First-principles data

Calculations on a H<sub>i</sub><sup>0</sup> center in aluminum fluoride (AlF<sub>3</sub>) (No. 221) (32-atom cell) with LDA yield a total spin moment m<sub>s</sub> of the cell of 1 Bohr magnetons and a max. atomic spin moment m<sub>s</sub> of 0.858 Bohr magnetons.
With PBEsol, we obtain for a neutral S interstitial in beta-HgS (F-43m) (32-atom cell) (remark: doubtful) a total spin moment m<sub>s</sub> of the cell of 0.247 Bohr magnetons and a max. atomic spin moment m<sub>s</sub> of 0.048 Bohr magnetons.
Calculations on N substituting for O in HfZrO4 (I41/a) (12.5% N) with mBJ yield a total spin moment m<sub>s</sub> of the cell of 1 Bohr magnetons and a max. atomic spin moment m<sub>s</sub> of 0.589 Bohr magnetons.
Calculations on S_Br in RbSn2AsBr2 (P-6m2, #187) (1-in-8 replacement) with r²SCAN (remark: doubtful: the moment doesn't fit the electron count, so bands are partly filled on this k-mesh) yield a total spin moment m<sub>s</sub> of the cell of 0.557 Bohr magnetons and a max. atomic spin moment m<sub>s</sub> of 0.058 Bohr magnetons.
With PBE, we obtain for a neutral In vacancy (site 1 of 3) in In3AlO6 (R3) (40-atom cell) a total spin moment m<sub>s</sub> of the cell of 3 Bohr magnetons and a max. atomic spin moment m<sub>s</sub> of 0.446 Bohr magnetons.
With PBEsol, we obtain for a V<sub>F</sub><sup>0</sup> center in cesium hexafluoroplatinate(IV) (Cs<sub>2</sub>PtF<sub>6</sub>) (No. 225) (36-atom cell) a total spin moment m<sub>s</sub> of the cell of 1 Bohr magnetons and a max. atomic spin moment m<sub>s</sub> of 0.563 Bohr magnetons.
With r2SCAN+D3(BJ), we obtain for S substituting for Br (site 4 of 12) in NaLiNb2Br12 (Pc) (1 in 24) a total spin moment m<sub>s</sub> of the cell of 1 Bohr magnetons and a max. atomic spin moment m<sub>s</sub> of 0.341 Bohr magnetons.
With PBEsol, we obtain for a F<sub>O</sub> center (site 2 of 4) in Na<sub>2</sub>La<sub>2</sub>Si<sub>3</sub>O<sub>10</sub> (No. 139) (5% F) (remark: doubtful) a total spin moment m<sub>s</sub> of the cell of 0.250 Bohr magnetons and a max. atomic spin moment m<sub>s</sub> of 0.019 Bohr magnetons.